First-principles data

| compound | space group | system | functional | remark | result |
|---|---|---|---|---|---|
| NaGe6As6 | C2/m, no. 12 | r²SCAN geometry, b < c < a setting | LAK + Boltzmann transport with a constant mean free path | the same calculation in r2SCAN missed its lab check; so anisotropic that a polycrystal's value can lie far from the mean | apparent carrier conc. n_Hall at 295 K (from magnitude of avg. R_H) 0.610 ×10²² cm⁻³; Hall-effect mobility at 295 K per nm of carrier mean free path 2.75 cm²/(V s) |
| 2 QL α-In2Se3 film (AcBbA BcCaB from bottom to top, four-coordinate sides face to face) | - | in-plane lattice strained +2% along both axes, site letters run upward, cations lowercase and anions uppercase | rev-vdW-DF2 with spin-orbit coupling | not checked against measurements; a layer's own planes slip at some shifts, so it may keep its form only by symmetry | interlayer electrostatic potential difference (top minus bottom, averaged over each layer's atoms) -0.3 mV |
| C2 on the Si-terminated (10-12) surface of NbSi2 | - | - | rev-vdW-DF2 | - | net charge of the adsorbed species by Bader analysis -2.15 e; ΔΦ_ads at an area of 1.53 nm² per adsorbate -0.06 eV; top harmonic vibrational frequency of the adsorbed species 1463 cm^-1 |
| β-Si3N4 | P63/m | C on N's site next to interstitial O, charge 0, spin 1/2, on the N site with 3 Si at a mean 1.74 Å, about Cs symmetry, nucleus: O with 1 C at 1.37 Å, part of the defect and with the most spin | HSE | - | l = 1 component of the spin population in the atom's PAW sphere 0.556 electrons |
| a-In-Ga-O (cation ratio In:Ga = 2:1) | - | nearest metal to an H on metal at interstitial H (charge -1) | LAK ΔSCF on r²SCAN geometries | not checked against measurements; a learned potential made the glass; without the cell's charged background, about 0.2 eV higher per unit of positive charge; some sites include a lasting rearrangement of the glass; most sites probably have a lower form | In 3d XPS binding-energy shift from the element's average in the defect-free film (mean over 6 In-occupied sites) -0.12 eV; In 3d binding energy minus its mean value in the defect-free film (minimum over 6 In sites) -0.70 eV; maximum ΔE_B(In 3d) over 6 In-occupied sites, referenced to the mean for In in the defect-free film 0.43 eV |
| Ta-site Mo in amorphous Ta75Si25 | - | arithmetic mean over sites | r²SCAN | not checked against measurements; a learned potential made the glass | substitutional defect formation energy (bulk Mo and bulk Ta reservoirs) -0.12 eV |
| CH2C(O)CHNCH(ads) on Cu(111) | - | - | rev-vdW-DF2 | - | net charge of the adsorbed species by Bader analysis -0.73 e; ΔΦ_ads at an area of 0.9 nm² per adsorbate -0.50 eV; top harmonic vibrational frequency of the adsorbed species 3112 cm^-1 |
| B/P co-doped amorphous silica (3 B and 2 P per 14 Si, Si28B6P4O75 supercell) | - | one Cl2 molecule, transition state, bottleneck of one cell, ring atoms: 8 Si, 1 P and 9 O, center to nearest atom of unperturbed glass: 2.29 Å, shortest contact: 2.68 Å for Cl–O | r²SCAN+rVV10 | the glass is a bond-switching model; bonds of the glass change; a lower path may be missing | Bader charge q_mol of the molecule 0.02 e; bond distance within the molecule 1.961 angstrom; largest atomic displacement u_max (glass atoms only) 2.36 angstrom; glass strain energy 1.26 eV; deformation energy E_def remaining after guest removal 0.56 eV |
| rutile (TiO2)_16 cell with Mg occupying 1 of the Ti sites and 1 of the interstitial sites | - | space group Cm, lowest-energy configuration sampled, fully relaxed at zero pressure, a ≤ b in the parent rutile frame | DFT-LDA | not checked against measurements; the rutile cell can't hold a distortion that may lower it; undoped rutile TiO2 comes out much too soft; includes local shifts around the defects | avg. Ti polar shift ∥ a 0.000 angstrom; mean polar displacement Δ_Ti along b 0.010 angstrom; average polar shift of Ti in the c direction 0.000 angstrom; ionic contribution to the polarization based on formal charges 1.7 μC cm⁻² |
| the reaction Si2H6* + Br* → SiH3SiH2* + HBr* on Si-terminated C54-TiSi2(111) | - | - | optB88-vdW//rev-vdW-DF2 | not checked against measurements | energy change of the surface reaction, each species adsorbed on its own 0.83 eV |
| Ag_5 on TiN(111):NH, with NH in all sites of the next N layer | - | unreacted with the surface | r²SCAN+rVV10 | this method missed its lab check; a larger cell may hold a lower, longer shape; an idealized termination | energy of the heaped or upright form less the flat-lying form 0.04 eV |
| gas-phase reaction Zr(NMe2)3(StBu) → Zr(NMe2)3(SH) + Me2C=CH2 | - | - | PBE0-D3(BJ)//ωB97M-V | not checked against measurements | single-step barrier height in enthalpy at 298 K 215.7 kJ mol⁻¹ |
| TaC | Fm-3m | Si migration by the vacancy mechanism, on Ta's site, paired with a vacancy of Ta | r²SCAN | - | net Bader charge of the Si atom in the transition state 2.13 e; μ(Si) at the transition state 0.0 μ_B; relaxation volume ΔV_rel at the transition state 4.2 Å3; shortest Si-C interatomic distance at the saddle point 1.86 angstrom |
| a free-standing (011) film of 8 cation layers cut from polar orthorhombic (Pca21) HfO2 | - | polar axis c, in-plane lattice relaxed, with areas as cut, bare, faces named by its polarization as cut | r²SCAN+rVV10 | not checked against measurements; the film left that phase as it relaxed, and what it became depends on the search | surface excess energy per unit area relative to the parent crystal, averaged over both sides 1.422 J/m^2; energy with respect to the bulk monoclinic (P21/c) phase 456.8 meV per cation; vacuum-level shift on going from the negatively to the positively polarised face 0.00 eV |
| amorphous In2O3 | - | O atom (bonded to 3 In at 2.04 to 2.10 Å) (the 3rd highest in coupling of 3 such), defect-free, quenched sample 1 | HSE06 on r²SCAN geometries | such values missed their lab check; a learned potential made the glass | ¹⁷O quadrupolar coupling constant C_Q 3.78 MHz |
| low-density amorphous structure of InGaZnO4 at 4.75 grams per cubic centimetre | - | In atom (neighbours O at 2.04, 2.06, 2.20 and 2.25 Å; nearest metal In at 3.26 Å; 2.31 Å from the defect) with the most spin in its sphere at an O vacancy (charge +1; the missing O was bonded to 3 In; nearest metals In at 2.1 Å, In at 2.3 Å, In at 2.5 Å, Ga at 3.2 Å and Zn at 3.6 Å) | r²SCAN | not checked against measurements; a learned potential made the glass; it may ionize in a larger cell; this method's Ga and In couplings were 30 to 70% too small in two measured radicals; the isotropic part lacks core polarization; this form is never the stable one in HSE06 | A_iso(¹¹⁵In) 1511 MHz; ¹¹⁵In A-tensor principal value (smallest by absolute value) 1499 MHz; principal ¹¹⁵In hyperfine coupling constant of intermediate magnitude 1503 MHz; ¹¹⁵In HFCC (largest-magnitude principal component) 1530 MHz |